DFT results

ωB97M-V//ωB97X-D3(BJ) gives scission of the bond to H in gaseous CF₃CH=CHF yielding CF₃CHCF (parent molecule: (E)-1,3,3,3-tetrafluoropropene) (remark: not checked against measurements) a 0 K bond dissociation energy of 4.87 eV.